Computed values

Sb2Ga2O4SeS (#107) by vdW-DF2 (remark: doubtful: it includes the strain energy of another functional's geometry) → energy of mixing ΔE_mix (reference states: SbGaO2S and SbGaO2Se, both in space group P4mm) 3.846 meV/atom